Simulation summary

| crystal | space group | case | experiment | theory | remark | result |
|---|---|---|---|---|---|---|
| Os2Si3 | P-4c2 | - | Os2Si3 (Pbcn): formation enthalpy = -49.5 kcal/mol (298 K) | r2SCAN+rVV10 | - | formation energy -0.4 eV per atom |
| MnVO4 | Cmcm, orthorhombic | - | - | r2SCAN+U | - | ΔG(*OH) 1.42 eV |
| LaCo4B | P6/mmm, hexagonal | - | - | r²SCAN | - | modulus of rigidity (G) 61 GPa; Young's modulus E 160 GPa |
| BaCaNi3Ge2 | Pmma, orthorhombic | - | - | r²SCAN | - | calculated band gap 0.0 eV |
| Bi24IrTe23Se24 | Cm | (100) surface | - | r2SCAN+rVV10 | - | E_surf 0.3 J m⁻² |
| CuHg2Te3 | Imm2 | - | - | r2SCAN+rVV10 | - | D_calc 7.65 g/cc; ΔE vs. competing phases 22 meV atom⁻¹; cohesive energy per atom 2.30 eV per atom; total density of states (TDOS) at EF 0.44 per eV per atom |
| DyCu2Ge2 | I4/mmm, tetragonal | - | - | r²SCAN | 4f moments left out | net magnetization 0.0 μB/atom |
| Ti8O13 | R-3 | - | - | HSE06 (on a learned potential's structures, which DFT didn't relax again where its forces were small, with any size correction from that potential's own relaxations, and in HSE06's lattice) | - | HSE06-calculated migration energy Em of Cu_i along the easiest route 0.576 eV |
| BaGa2Te2Se2 | Cccm, orthorhombic | - | - | r2SCAN+rVV10 | - | D_calc 5.08 g/cc; ΔE vs. competing phases 19 meV atom⁻¹; cohesive energy per atom 3.74 eV per atom |
| GaN | - | Mg_i | - | a hydrogen-like model (on r2SCAN's band mass) | a hydrogen-like estimate | donor ionization energy 0.03 eV; ionisation energy of the defect's deepest level with respect to the closer band edge 0.11 eV |
| Ag3AsS4 | Pmn21 | - | - | HSE06 | - | net magnetization 0.0 μB/atom |
| NaAg7Cd16Al8S32 | I-42m, tetragonal | - | - | r2SCANh | - | net magnetization 0.0 μB/atom |